First-principles data

We ran dielectric-dependent PBE0 on amorphous Ba0.6Ti0.4O1.4 on GaN (remark: a learned potential made the glass) and found that its theoretical insulator gap is 5.625 eV.

When an a-Zr0.9Ta0.1O2.05/GaN gate stack is calculated with dielectric-dependent PBE0 (remark: a learned potential made the glass), the theoretical insulator gap is 5.446 eV.

When an a-Y0.9Ga0.1O1.5/4H-SiC gate stack is calculated with dielectric-dependent PBE0 (remark: a learned potential made the glass), the theoretical insulator gap is 5.677 eV.

When an a-Y2Zr2O7/GaN gate stack is calculated with dielectric-dependent PBE0 (remark: a learned potential made the glass), the theoretical insulator gap is 5.725 eV.

When an a-Sr0.6La0.4O0.87N0.22/GaN gate stack is calculated with dielectric-dependent PBE0 (remark: a learned potential made the glass), the theoretical insulator gap is 2.432 eV.

When amorphous Ba0.7Sr0.3O1 on GaN is calculated with dielectric-dependent PBE0 (remark: a learned potential made the glass), the theoretical insulator gap is 3.627 eV.

When an a-Ge0.6Mg0.4O1.6/4H-SiC gate stack is calculated with dielectric-dependent PBE0 (remark: a learned potential made the glass), the theoretical insulator gap is 6.102 eV.

We ran dielectric-dependent PBE0 on an a-Ga2Zr2O7/Si gate stack (remark: a learned potential made the glass; this method failed its lab check) and found that its theoretical insulator gap is 5.648 eV.

When an a-Ga0.8Si0.2O0.97N0.42/4H-SiC gate stack is calculated with dielectric-dependent PBE0 (remark: a learned potential made the glass), the theoretical insulator gap is 4.004 eV.

We ran dielectric-dependent PBE0 on an a-SiO0.44N1.04/Si3Ge gate stack (remark: a learned potential made the glass; this method failed its lab check) and found that its theoretical insulator gap is 5.788 eV.

We ran dielectric-dependent PBE0 on amorphous Ba0.8Nb0.2O1.3 on Si (remark: a learned potential made the glass; this method failed its lab check) and found that its theoretical insulator gap is 4.612 eV.

We ran dielectric-dependent PBE0 on amorphous Sc0.7Al0.3O1.5 on SiGe3 (remark: a learned potential made the glass; this method failed its lab check) and found that its theoretical insulator gap is 6.298 eV.

We ran dielectric-dependent PBE0 on an a-Sn0.9La0.1O1.95/SiGe gate stack (remark: a learned potential made the glass; this method failed its lab check) and found that its theoretical insulator gap is 3.361 eV.

When an a-BaSiO3/Si gate stack is calculated with dielectric-dependent PBE0 (remark: a learned potential made the glass; this method failed its lab check), the theoretical insulator gap is 6.904 eV.

When an a-Ta2O5/GaN gate stack is calculated with dielectric-dependent PBE0 (remark: a learned potential made the glass), the theoretical insulator gap is 5.679 eV.

We ran dielectric-dependent PBE0 on amorphous Al0.6Nd0.4O1.09N0.27 on GaN (remark: a learned potential made the glass; 4f levels left out) and found that its theoretical insulator gap is 4.758 eV.

When amorphous MgO on SiGe is calculated with dielectric-dependent PBE0 (remark: a learned potential made the glass; this method failed its lab check), the theoretical insulator gap is 5.660 eV.

When an a-Nb0.7Si0.3O2.35/GaN gate stack is calculated with dielectric-dependent PBE0 (remark: a learned potential made the glass), the theoretical insulator gap is 5.714 eV.

When an a-Ba0.6Si0.4O1.4/4H-SiC gate stack is calculated with dielectric-dependent PBE0 (remark: a learned potential made the glass), the theoretical insulator gap is 6.277 eV.

We ran dielectric-dependent PBE0 on amorphous Hf0.6Ga0.4O1.31N0.33 on SiGe3 (remark: a learned potential made the glass; this method failed its lab check) and found that its theoretical insulator gap is 4.761 eV.

When an a-Zr0.8Y0.2O1.9/Si gate stack is calculated with dielectric-dependent PBE0 (remark: a learned potential made the glass; this method failed its lab check), the theoretical insulator gap is 5.593 eV.

We ran dielectric-dependent PBE0 on an a-ZrO2/Ga2AsP gate stack (remark: a learned potential made the glass; this method failed its lab check) and found that its theoretical insulator gap is 5.448 eV.

When amorphous Zr0.9Si0.1O1.22N0.52 on 4H-SiC is calculated with dielectric-dependent PBE0 (remark: a learned potential made the glass), the theoretical insulator gap is 4.060 eV.

When an a-Hf0.9Si0.1O2/ML WS2 gate stack is calculated with dielectric-dependent PBE0 (remark: a learned potential made the glass; this method failed its lab check), the theoretical insulator gap is 6.480 eV.